r2SCAN meta-GGA predicts that an O atom (bonded to 3 Ga; 2.73 Å from the defect) at an O vacancy holding one H (charge -1; as H on metal; the missing O was bonded to 3 Ga; nearest metals Ga at 1.6 Å, Ga at 1.6 Å, Ga at 2.1 Å, Ga at 3.3 Å and Ga at 3.4 Å) in amorphous Ga2O3 (remark: such values missed their lab check; a learned potential made the glass; metals trap two of the electrons, and in HSE06 such forms are almost never as stable as charge +1) has a quadrupole coupling C_Q of ¹⁷O of 5.54 MHz and a field-gradient asymmetry η of 0.19.